Simulation summary

At the RPBE//rev-vdW-DF2 level, the surface reaction CH3OH* → CH3O* + H* on the (111) face of iridium at an initial methylcyclopentadienyl (MeCp) coverage of 1.9 nm⁻² (simulation cell of 1.61 nm² in the surface plane) (remark: not checked against measurements) shows a reaction energy with each species adsorbed separately of 0.62 eV.